DFT (r2SCAN) predicts that cleavage through a sheet of interstitial O in the (001) plane of MoSi2 in I4/mmm (C11b structure, 2.44 O per nm² or 1 per 4 primitive cells of the plane, neutral cell, cut between atomic planes 1.33 Å apart, with Si outermost on both sides) (remark: not checked against measurements) has a change in the relaxed work of separation per O atom (its segregation energy from the crystal to the new surface, negative if it embrittles) of -4.09 eV, a relative change in the relaxed work of separation (from the pure crystal's) of -32.4 % and a relaxed work of separation (both faces together) of 3.33 J/m².